compound & space group & system & method & formation energy [eV per atom] & experimental value \\
\hline
Ca3SnO4 & Pmc21 & - & DFT-r2SCAN & -2.7 & - \\
BGeO$_{5}$P & C2/c, No. 15 & - & r2SCAN+rVV10 & -2.2 & - \\
Cu$_{3}$O$_{5}$Sn & P1, No. 1 & - & r2SCAN+rVV10 & -1.1 & - \\
ferric oxide (Fe$_{2}$O$_{3}$) & C2/m, No. 12 & - & r2SCAN+U & -1.7 & Fe2O3 (haematite, R-3c): formation enthalpy -824.2 kJ/mol (298.15 K) \\
Nb3N4 & P-3 & - & DFT-r2SCAN & -1.2 & - \\
stannite-type copper zinc silicon sulfide & - & - & DFT-HSE06 & -0.7 & - \\
O$_{6}$SiV$_{2}$ & P2$_{1}$/c, No. 14 & - & r2SCAN+U & -2.7 & - \\
CuLiO$_{2}$Sr & P-1, No. 2 & - & DFT-r2SCAN & -1.9 & - \\
AlB$_{2}$Fe$_{2}$ MAB phase & - & - & DFT-r2SCAN & -0.3 & - \\
AlSi & P2/m, No. 10 & - & DFT-r2SCAN & 0.1 & - \\
Ni$_{3}$P$_{4}$W & P-1, No. 2 & - & r2SCAN+rVV10 & -0.4 & - \\
Al$_{2}$NiO$_{5}$ & Pnnm, No. 58 & - & r2SCAN+U & -2.3 & - \\
PtSn$_{3}$Ta$_{2}$ & P2/m, No. 10 & - & DFT-r2SCAN & -0.1 & - \\
CuFe5N4 & P4/mmm & - & DFT-r2SCAN & 0.1 & - \\
HfMgN$_{4}$Ta$_{2}$ & Pmma, No. 51 & - & DFT-r2SCAN & -1.6 & - \\
O$_{4}$SnTa & C2/c, No. 15 & - & r2SCAN+rVV10 & -2.6 & - \\
WMn2AlC & P4/mmm & - & DFT-r2SCAN & -0.1 & - \\
Be$_{4}$MgN$_{4}$Zn & P2/m, No. 10 & - & r2SCANh & -1.0 & - \\
BPSe$_{3}$Te & P1, No. 1 & - & r2SCAN+rVV10 & 0.0 & - \\
Be$_{3}$CCr$_{3}$ & Fd-3m, No. 227 & - & DFT-r2SCAN & -0.1 & - \\
Cd$_{2}$O$_{5}$Sc$_{2}$ & C2/m, No. 12 & - & DFT-r2SCAN & -2.7 & - \\
Sr2AlIrS5 & P3m1 & - & DFT-r2SCAN & -1.4 & - \\
TeSO & P-1 & - & DFT-r2SCAN & -0.5 & - \\
CdFInO$_{4}$Si & P2$_{1}$2$_{1}$2$_{1}$, No. 19 & spin polarization neglected & DFT-r2SCAN & -2.3 & - \\